WC gives zirconium titanate (P-4m2) (remark: doubtful) an electron band mass of 1.03 m_e.

rVV10 predicts that MgGe2ZrO5 (P3m1) (-0.75% biaxial strain in the (0001) plane) (remark: doubtful) has an electron band mass of 0.73 m_e.

DFT-PBE gives Ga5AlPAs5 (P3m1) (+1.5% strain along [1-100], no Poisson relaxation) an electron band mass of 0.04 m_e.

GFN1-xTB (tight binding) gives Ti3GeO8 (Cm) (under biaxial strain of +3% in the (100) plane) (remark: doubtful: it relaxed to a cell whose proportions differ from the given one's by over 8%) an electron band mass of 1.92 m_e.

DFT (LDA) gives Sn2SSe (Amm2) (lattice parameters set to Pb2SSe values) (remark: doubtful: the gap is so narrow that the bands may be inverted) an electron band mass of 0.19 m_e.

DFT-PBE predicts that InBN2 (P3m1) has an electron band mass of 0.16 m_e.

DFT (r2SCAN) gives CsKMgSe2 (P-4m2) (P = 1.5 GPa) an electron band mass of 0.42 m_e.

DFT-PBE gives PbNaAgSnSe4 (C2) (at 2 GPa) (remark: doubtful) an electron band mass of 0.40 m_e.

DFT-PBEsol gives Sb2WO6 (Aea2) (under biaxial strain of -1% in the (010) plane) (remark: doubtful) an electron band mass of 1.08 m_e.

DFT-PBE gives KLiBrI (R3m) (at 1.5 GPa) an electron band mass of 0.36 m_e.

DFT-PBE gives Ga5AlN6 (Cm) (-1.2% biaxial strain in the (001) plane) an electron band mass of 0.19 m_e.

r2SCAN+D3(BJ) gives tin(IV) bromide (P21/c) (P = 2 GPa) an electron band mass of 0.57 m_e.